Calculated properties

- La3Si2 in P4/mbm, no. 127: AM05 magnetic moment per atom 0.00 μ_B/atom
- CeRh3 in Pm-3m, no. 221: rev-vdW-DF2 magnetic moment per atom 0.00 μ_B/atom
- 6H-B phase of Ba3NiSb2O9: revPBE (remark: in its own antiferromagnetic order) magnetic moment per atom 0.00 μ_B/atom
- bcc Cr: HSEsol (remark: in its own antiferromagnetic order) magnetic moment per atom 0.00 μ_B/atom